| Formula | System | Functional | Remark | Binding energy relative to interstitial H 5.2 Å into amorphous Al$_2$O$_3$, bound positive, midgap Fermi level of amorphous InGaZnO$_4$ [eV] |
|---|---|---|---|---|
| O vacancy with added H near the amorphous Al$_2$O$_3$/amorphous InGaZnO$_4$ interface | a-Al$_2$O$_3$ side of interface 1, d = 2.0 Å | r²SCAN | one site in one model; a lower structure may be missing; the passivant doesn't stay bonded at the defect; binding against interstitial H probably comes from the glass's unlike sites, not an attraction; includes a wider rearrangement of the stack; its depth differs with its charge; not checked against measurements | 1.56 |